Computed values

* the reaction HI* + Cl* → HCl* + I* on Mo(110) precovered with 8.9 Cl per nm², 1.12 nm² cell: harmonic transition-state theory on optB88-vdW//rev-vdW-DF2 (remark: the same calculation in rev-vdW-DF2 missed its lab check on clean surfaces' barriers; the layer rearranges into a higher form than its reference, and a lower one may exist) log10 of the reverse rate coefficient in s⁻¹ per surface site at 300 °C, for unit coverages of the reacting species 4.7